Computed values

GGA-PBEsol gives the (110) surface of Ag3CuAl2 [P4mm] (4.3 Å film) a surface energy γ of 1.1 J/m².

vdW-DF3-opt1 gives the (11-20) ZrNb3N4 surface [P-6m2] (7.5-Å-thick slab) (remark: doubtful: it includes the strain energy of another functional's geometry) a surface energy γ of 2.9 J/m².

SOGGA predicts that the (100) Ga5PAs2Sb2 surface [I-4m2] (8.2-Å-thick slab) (remark: doubtful: it includes the strain energy of another functional's geometry) has a surface energy γ of 0.6 J/m².

HSE06 hybrid DFT predicts that the (101) Ti4SiBi2 surface [I4/mcm] (4.4-Å-thick slab) (remark: doubtful: it includes the strain energy of another functional's geometry) has a surface energy γ of 1.3 J/m².

GGA-PBEsol predicts that the (010) surface of GaAlBAs3 [Cm] (9.4 Å film) has a surface energy γ of 0.7 J/m².

r2SCAN meta-GGA predicts that the (001) Ti2Pd5 surface [C2/c] (7.1-Å-thick slab) has a surface energy γ of 1.8 J/m².

TM gives the (100) surface of Sr2In3Bi2 [C2/m] (11.2 Å film) (remark: doubtful: it includes the strain energy of another functional's geometry) a surface energy γ of 0.6 J/m².

PET-OMAD-S (machine-learned potential) predicts that the (001) surface plane of AgSbS2 (silver antimony sulfide) [P2/c] (16.2-Å-thick slab) has a surface energy γ of 0.2 J/m².

PBEsol+D3 predicts that the (11-20) surface plane of CsAuF6 (cesium hexafluoroaurate) [R-3m] (4.0-Å-thick slab) has a surface energy γ of 0.2 J/m².

EAM (force field) gives the (10-10) Ti3W3Al2 surface [R32] (6.1-Å-thick slab) a surface energy γ of 1.5 J/m².

GGA-PBEsol predicts that the (10-10) surface of CoIn8 [P-62m] (13.5 Å film) has a surface energy γ of 0.6 J/m².

GGA-PBEsol gives the (110) Sr3Rh4Zn2 surface [C2/m] (8.0-Å-thick slab) a surface energy γ of 1.1 J/m².